Computed values

Compound	Space group	Theory	Remark	Formation energy per atom [eV atom⁻¹]
Ta5V3	P4/mmm, No. 123	HSE06	-	0.02
Ge2Mo3SiTi3	P-62m, No. 189	GGA-PBEsol	-	-0.57
As2CsMg2Rb	P4mm, No. 99	PET-MAD-S 1.6 (machine-learned potential)	-	-0.83
AuGeInO4	I-4, No. 82	MS-PBEl	doubtful: it includes the strain energy of another functional's geometry	-0.92
CsH4KRb2	Cmmm, No. 65	rev-vdW-DF2	-	-0.07
LiNPdSr2	P4/mmm, No. 123	MS-B86bl	-	-0.37
Hf2NTl	P6_3/mmc, No. 194	r2SCAN+SOC	-	-1.02
Pb2S6Sn3Zn	C2/m, No. 12	HSE06	-	-0.47